DFT results

formula  symmetry  case  functional  total-energy difference E − E_R3m [meV/atom]
2H-SiC  P63mc  started as wurtzite  DFT (PBEsol)  2.84